Simulation summary

| crystal | symmetry | system | functional | remark | result |
|---|---|---|---|---|---|
| rhombohedral Al2PSb | R3m, no. 160 | neutral Al-on-Sb antisite defect (site 1 of 2), 72-atom simulation cell, with respect to the elemental phases | r2SCAN | doubtful | ΔEf 2.19 eV |
| orthorhombic Bi4Ag3MgSr2 | C222, no. 21 | Hf replacing Sr, site fraction 1/6 | PBEsol | - | a-axis lattice constant 6.766 Å; b lattice parameter 6.848 Å; unit-cell parameter c 12.15 Å; mean dopant-site bond length (CN = 16) 3.802 Å; volumetric strain based on volume per atom 0.344 % |
| cubic PdPtZrMg | F-43m, no. 216 | (110) slab, 13.7 Å thick film | PBEsol | - | specific surface energy 1.49 J/m^2 |
| cubic RhMoNbTa | F-43m, no. 216 | neutral Rh-on-Nb antisite defect, supercell size: 32 atoms | AM05 | - | electronic density of states near the Fermi level (within about 0.4 eV) 0.828 states/eV per atom |